First-principles data

[PBE+D3(BJ)] MoSnS4 [P-6m2], Sb substituting for Sn, 1 in 4: substitution energy = 0.83 eV
[WC] zinc-blende SiGe [F-43m], Sb substituting for Si, 1 in 16: substitution energy = 0.85 eV
[revTPSS] SnGe4STe4 [Cm, #8], Br_Te (site 4 of 4), 1/12 substitution (remark: doubtful: it includes the strain energy of another functional's geometry): substitution energy = 0.32 eV
[r2SCAN] GaIn3P4 [Amm2, #38], Al_Ga, 1/4 substitution (remark: doubtful: it includes the strain energy of another functional's geometry): substitution energy = -0.51 eV
[PET-OMAD-S (machine-learned potential)] Hg2STe [R3m, #160], I_Te, 1/7 substitution: substitution energy = -0.58 eV
[PBEsol] Ti2CuS4 [I4_1/amd, #141], Ga_Cu, 1/4 substitution: substitution energy = 0.01 eV
[r2SCAN] ZrHf3O8 [P1, #1], N_O (site 8 of 8), 1/16 substitution (remark: doubtful: it includes the strain energy of another functional's geometry): substitution energy = 5.26 eV
[PBEsol] rhombohedral NbKO3, Cd_K, 1/7 substitution: substitution energy = 3.25 eV
[LDA] IrPtNi2Si4 [Pm], Ag substituting for Ni (site 2 of 2), 1 in 8 (remark: doubtful: it includes the strain energy of another functional's geometry): substitution energy = 1.86 eV
[PET-OMat-S (machine-learned potential)] Ni3Si [Pm-3m], Zn substituting for Si, 1 in 8: substitution energy = 1.23 eV
[PBEsol] Si4C3Ge [P-43m, #215], B_Si, 1/32 substitution (remark: doubtful: it includes the strain energy of another functional's geometry): substitution energy = 1.49 eV
[r2SCAN+D3(BJ)] MoTaS3Se [P3m1, #156], Bi_S (site 1 of 3), 1/12 substitution: substitution energy = 2.56 eV
[LDA] Zn3CdS3Se [R3m, #160], Bi_Cd, 1/4 substitution (remark: doubtful: it includes the strain energy of another functional's geometry): substitution energy = 2.65 eV
[TPSS] Mo3RbTe3 [P6_3/m, #176], Cs_Rb, 1/4 substitution (remark: doubtful: it includes the strain energy of another functional's geometry): substitution energy = -0.09 eV
[SevenNet-l3i5 (machine-learned potential)] Hf2ZrCN [R3m], O substituting for N, 1 in 7: substitution energy = -1.44 eV
[r2SCAN+rVV10] CuAu-ordered InCuS2 [P-4m2, #115], Co_Cu, 1/8 substitution (remark: doubtful: it includes the strain energy of another functional's geometry): substitution energy = 0.81 eV